DFT results

Ir (space group Fm-3m), Pb on Ir's site at the intrinsic stacking fault on (111) | r2SCAN (remark: not checked against measurements) | E_seg at the site nearest the fault plane, negative for binding -0.305 eV
boron nitride (space group F-43m), Mn_B at the (111) intrinsic stacking fault, charge state -1 | r2SCAN (remark: not checked against measurements) | dopant segregation energy at the site closest to the fault plane, taken from the side of the polar fault with the lower dopant energy, negative values meaning segregation is favored -0.307 eV
germanium (space group Fd-3m), Bi_Ge at the (111) extrinsic stacking fault, defect charge 0, associated charge carrier included, high-doping limit | PBEsol on rescaled r2SCAN geometries (VASP) (remark: not checked against measurements) | E_seg at the site nearest the fault plane, negative for binding -0.001 eV | segregation energy at the lowest-energy site near the fault (negative = bound) -0.067 eV
InN (space group P63mc), P on N's site at the inversion domain boundary of the type IDB* on (10-10), charge 0 | HSE06 on r2SCAN geometries (remark: not checked against measurements) | E_seg at the site nearest the fault plane, negative for binding 0.141 eV | segregation energy at the lowest-energy site near the fault (negative = bound) -0.010 eV
cadmium telluride (space group F-43m), Cu interstitial at the (111) intrinsic stacking fault, charge state +1 | r2SCAN (remark: not checked against measurements) | minimum segregation energy over sites in the planar fault, for the side of the polar fault on which the defect has the lower energy, negative if bound to the fault -0.036 eV
ruthenium aluminide (space group Pm-3m), Hf substituting for Ru at the (112) antiphase boundary, 1/2[11-1] translation, with the structure then moved off ideal parallel to the fault plane | PBEsol on r2SCAN geometries (remark: not checked against measurements) | E_seg at the site nearest the fault plane, negative for binding -0.847 eV
Cu (space group Fm-3m), interstitial He at the coherent twin boundary on (111) | RPBE on r2SCAN geometries (remark: not checked against measurements) | minimum segregation energy over the fault sites (E_seg < 0 when bound) -0.031 eV
Al3Sc (space group Pm-3m), Ga on Al's site at the antiphase boundary on (111), with a shift of 1/2[1-10] | r2SCAN (VASP) (remark: not checked against measurements) | E_seg at the site nearest the fault plane, negative for binding 0.005 eV | segregation energy at the lowest-energy site near the fault (negative = bound) -0.029 eV
rhodium aluminide (space group Pm-3m), W substituting for Rh at the (110) antiphase boundary, 1/2[1-11] translation, with the structure then moved off ideal parallel to the fault plane | RPBE on r2SCAN geometries (remark: not checked against measurements; the reference site may not be converged; the guest's magnetic state differs between sites) | E_seg at the site nearest the fault plane, negative for binding 0.055 eV
GaN (space group P63mc), P on N's site at the inversion domain boundary of the type IDB* on (10-10), charge 0 | PBEsol on r2SCAN geometries (remark: not checked against measurements) | E_seg at the site nearest the fault plane, negative for binding 0.164 eV | segregation energy at the lowest-energy site near the fault (negative = bound) -0.016 eV
ruthenium (space group P63/mmc), substitutional Cr on the Ru site at the maximum of the generalized stacking fault energy (GSFE) curve for 1/3[1-100] slip on the (0001) plane | PBEsol on r2SCAN geometries (remark: not checked against measurements; this method finds another magnetic state) | E_seg at the site nearest the fault plane, negative for binding 0.051 eV
Ta (space group Im-3m), Pb on Ta's site at the coherent twin boundary on (112), after sliding sideways from the ideal structure | r2SCAN (remark: not checked against measurements; the reference site may not be converged) | E_seg at the site nearest the fault plane, negative for binding -0.006 eV
silicon carbide (space group F-43m), interstitial copper at a (110) antiphase domain boundary, with an in-plane translation away from the ideal structure, q = +1 | HSE06 on r2SCAN geometries (remark: not checked against measurements; the reference site may not be converged) | minimum segregation energy over the fault sites (E_seg < 0 when bound) 0.159 eV | segregation energy at the lowest-energy site near the fault (negative = bound) -0.029 eV
aluminum arsenide (space group F-43m), Ga substituting for Al at the (110) antiphase boundary, with an in-plane translation away from the ideal structure, q = 0 | PBEsol on r2SCAN geometries (remark: not checked against measurements) | E_seg at the site nearest the fault plane, negative for binding -0.336 eV
indium arsenide (space group F-43m), Be_In at the (111) intrinsic stacking fault, charge state -1 | r2SCAN (VASP) (remark: not checked against measurements; uncertain by about 0.005 eV from the potential step across the fault) | dopant segregation energy at the site closest to the fault plane, taken from the side of the polar fault with the lower dopant energy, negative values meaning segregation is favored 0.056 eV | minimum segregation energy over sites near the planar fault, for the side of the polar fault on which the defect has the lower energy, negative if bound to the fault 0.031 eV
gallium arsenide (space group F-43m), Sn_As at the (111) intrinsic stacking fault, charge state -1 | PBEsol on rescaled r2SCAN geometries (VASP) (remark: not checked against measurements; uncertain by about 0.005 eV from the potential step across the fault) | dopant segregation energy at the site closest to the fault plane, taken from the side of the polar fault with the lower dopant energy, negative values meaning segregation is favored -0.009 eV